Crystal	Symmetry	Case	Theory	Remark	Result
FrCsAgGaCl6	F-43m	on the lattice of FrCsAgInCl6	DFT (r2SCAN)	-	mean distance to the closest neighbouring atom 2.729 angstrom; average nearest-neighbor distance at the 6-coordinate Ga site 2.424 angstrom
InLa2OSc	#123	-	DFT (r2SCAN)	-	density 6.331 g cm⁻³; mean distance to the closest neighbouring atom 2.600 angstrom; a-axis length 5.209 angstrom; lattice parameter c 4.384 angstrom; average nearest-neighbor distance at the 2-coordinate La site 2.605 angstrom
AlAs4GaMgSn	#82	P = 4 GPa	PBEsol+D3(BJ)	without LO-TO splitting	ω_max(Γ) 375 1/cm
HgS3Zn2	#44	-	vdW-DF3-opt2	-	cell volume per atom 21.4 Å^3/atom
GePbSe2Sn2Te2	#6	biaxially strained by +1.6% in the (001) plane	hybrid DFT (HSE06)	-	calculated band gap 0.76 eV
Sc2MnOs2Sn	P-3m1	-	PBEsol+DMFT	-	largest paramagnetic-state d-shell local moment at long times 3.248 Bohr magnetons; max. instantaneous d moment 3.454 Bohr magnetons
AsBSi2	#122	+1% equibiaxial strain in (100), other strain components zero	hybrid DFT (HSE06)	-	mean distance to the closest neighbouring atom 2.128 angstrom; minimum distance from Si to its nearest neighbors 2.037 angstrom; longest Si–X distance (X = first-shell neighbor) 2.038 angstrom
F4K2O2W	#12	-	hybrid DFT (HSE06)	-	calculated band gap 4.16 eV